DFT results

amorphous phase of In-Ga-Zn-O with 1:1:2 cation stoichiometry, O atom (bonded to 1 In, 1 Ga and 2 Zn at 1.87 to 2.18 Å), sample 1, generated by quenching, no defect introduced by r²SCAN with semicore states (remark: such values missed their lab check; a learned potential made the glass) -> ¹⁷O quadrupolar coupling constant C_Q -2.86 MHz
Cl⁻ formation from gas-phase AsCl by electron attachment with loss of atomic As by B2GP-PLYP-D3(BJ)//ωB97X-D3(BJ) (remark: not checked against measurements) -> minimum energy thermochemically required for the reaction at 0 K -0.43 eV
H2PO4⁻-mediated Ga–O bond scission in the Ga2O3 model cluster Ga(OH)2(H2O)-OGa(OH)2(H2O) in water, 3 added explicit waters, c(etchant) = 1 mol/L, via initial addition of the new group to the metal by r²SCAN-D4/SMD//B3LYP-D4 (remark: this method missed its lab check; includes the metal's uptake of water; the metal may hold too few waters; forms with a further bridge, which can be much lower, were left out) -> Gibbs free energy of the reactant complex relative to the separated reactants at 25 °C -34.1 kJ/mol, Gibbs energy of activation Δ‡G for TS1 measured from the isolated reactants (formation of the Ga-O bond, 25 °C) -6.1 kJ/mol, ΔG of the intermediate vs. separated reactants (bond intact, new ligand other than H2O on the metal, 25 °C) -48.6 kJ/mol, ΔG of TS2 vs. separated reactants (Ga–O cleavage, 25 °C) -28.3 kJ/mol, relative free energy of the product complex (PC) at 25 °C, with the sum of the isolated reactants set to zero -32.5 kJ/mol
NiSi (space group Pnma), germanium at the silicon position (GeSi) by RPBE + defect scattering theory (remark: not checked against measurements) -> isotropic average of the dilute-limit defect resistivity per at.% 0.317 μΩ cm per at.%
otherwise H-terminated Si(001)-(2×1) with rebonded SB steps, reaction AsH2* + H* → AsH* + H2(g) (elimination from an adsorbed fragment; the group's H leaves with the other site's H) at two neighbouring rebonded atoms at a step's foot (Si-AsH2 and Si-H), 4.73 nm² slab cell by HSE06-D3(BJ)//r²SCAN+rVV10 (remark: not checked against measurements; its electronic state is in doubt; the path's product lies well above the lowest) -> reaction energy to the separated products 2.10 eV, energy cost of desorbing the gaseous product from the surface 0.07 eV
bare Ru(0001), Hf(NO3)4 adsorbed on a full inhibitor layer of (dimethylamino)trimethylsilane (bound by SiMe3(NMe2) → SiC5H14N* + ½ H2; 1.9 per nm²), less one molecule per cell,, 1.57 nm² cell, gas at 10 Pa by transition-state theory on r²SCAN+rVV10 (remark: not checked against measurements; with estimated vibrations) -> log10 of the equilibrium fractional coverage by the intact molecule at 250 °C, ignoring reactions 0.0
OH-terminated amorphous Ta2O5 (4.7 OH nm⁻²), reaction O-H* + HfCl4 → O-HfCl3* + HCl at a full inhibitor layer of (dimethylamino)trimethylsilane (bound by SiMe3(NMe2) + H* → SiC3H9* + C2H7N; 3.9 per nm²), lateral cell area: 1.27 nm² by ωB97M-V//r²SCAN+rVV10 (remark: not checked against measurements; one patch of a glass that a learned potential made; the slab has a lower form) -> reaction energy to the fully separated products, referenced to the separated reactants 1.00 eV
gas-phase reaction TiCp2Br2 → TiCp2Br + Br by PBE0-D3(BJ) -> initial-state Ti-Br bond length for the ligand that is lost 2.494 Å, total Mayer-Wiberg bond order to the leaving ligand 0.80, relaxed force constant (1/compliance constant) of the scissile bond 114 N/m, QTAIM charge of the leaving ligand in the reactant -0.60 e, electronic bond dissociation energy without fragment relaxation 306 kJ/mol